compound  space group  theory  result
CaCuN  P4$_2$/mmc, No. 131  the study of doping limits (r²SCAN, against HSE06's band edges)  p-type doping limit above the VBM -0.49 eV; n-type Fermi-level limit below E$_C$ -0.71 eV
ordered In$_{1.5}$Al$_{0.5}$O$_3$  R3, No. 146  the study of doping limits (r²SCAN, against HSE06's band edges)  p-type doping limit above the VBM 1.15 eV; n-type Fermi-level limit below E$_C$ -1.10 eV
PbCd2S3  P-3m1  the study of doping limits (r²SCAN+rVV10, against HSE06's band edges)  p-type doping limit above the VBM -0.49 eV; n-type Fermi-level limit below E$_C$ 0.04 eV
corundum-type In$_2$O$_3$  R$\bar{3}$c, No. 167  the study of doping limits (r²SCAN, against HSE06's band edges)  p-type doping limit above the VBM 0.94 eV; n-type Fermi-level limit below E$_C$ -2.12 eV
Ba2ZrTiO6  R-3m  the study of doping limits (r²SCAN, against HSE06's band edges)  p-type doping limit above the VBM 1.19 eV; n-type Fermi-level limit below E$_C$ -0.90 eV
Lu3CuSiS7  P63  the study of doping limits (r²SCAN, against HSE06's band edges)  p-type doping limit above the VBM 0.69 eV; n-type Fermi-level limit below E$_C$ 1.17 eV; minimum of the electron and hole doping limits 0.69 eV
Cs3In2AlTe6  I4/mcm  the study of doping limits (r²SCAN+rVV10, against HSE06's band edges)  p-type doping limit above the VBM -0.42 eV; n-type Fermi-level limit below E$_C$ 0.09 eV; larger of the n-type and p-type doping limits 0.09 eV
In2SeS2  P-3m1  the study of doping limits (r²SCAN+rVV10, against HSE06's band edges)  p-type doping limit above the VBM 0.56 eV; n-type Fermi-level limit below E$_C$ -0.53 eV
ordered BeSe$_{0.75}$S$_{0.25}$  P$\bar{4}$3m, No. 215  the study of doping limits (r²SCAN, against HSE06's band edges)  p-type doping limit above the VBM -0.57 eV; n-type Fermi-level limit below E$_C$ 0.21 eV
BiWSbO6  C2  the study of doping limits (r²SCAN, against HSE06's band edges)  p-type doping limit above the VBM 1.54 eV; n-type Fermi-level limit below E$_C$ 0.23 eV
K$_2$PdS  Cmcm, No. 63  the study of doping limits (r²SCAN, against HSE06's band edges)  p-type doping limit above the VBM -2.31 eV; n-type Fermi-level limit below E$_C$ 0.62 eV
La$_4$O$_4$TeS  P$\bar{3}$m1, No. 164  the study of doping limits (r²SCAN, against HSE06's band edges)  p-type doping limit above the VBM -0.71 eV; n-type Fermi-level limit below E$_C$ -0.37 eV
SrNb$_2$O$_4$  Pmmn, No. 59  the study of doping limits (r²SCAN, against HSE06's band edges)  p-type doping limit above the VBM -1.81 eV; n-type Fermi-level limit below E$_C$ 0.33 eV
RbHoO$_2$  R$\bar{3}$m, No. 166  the study of doping limits (r²SCAN, against HSE06's band edges)  p-type doping limit above the VBM 0.40 eV; n-type Fermi-level limit below E$_C$ 1.30 eV
CuAsO2  Pbcm  the study of doping limits (r²SCAN+rVV10, against HSE06's band edges)  p-type doping limit above the VBM 0.01 eV; n-type Fermi-level limit below E$_C$ 1.92 eV; minimum of the electron and hole doping limits 0.01 eV
RbBiO$_3$  R$\bar{3}$, No. 148  the study of doping limits (r²SCAN, against HSE06's band edges)  p-type doping limit above the VBM 1.85 eV; n-type Fermi-level limit below E$_C$ -1.26 eV